Computed values

## low-density a-InGaZnO4 (ρ = 5.53 g/cm³), O atom (bonded to 1 In, 1 Ga and 1 Zn; 2.96 Å from the defect) at an O vacancy holding two H (charge 0; as two H on metals; the missing O was bonded to 2 In, 1 Ga and 1 Zn; nearest metals Ga at 1.7 Å, Zn at 2.1 Å, In at 2.5 Å, In at 2.8 Å and Ga at 2.9 Å)
r2SCAN meta-GGA results
remark: such values missed their lab check; a learned potential made the glass
quadrupole coupling C_Q of ¹⁷O: 5.69 MHz
field-gradient asymmetry η: 0.29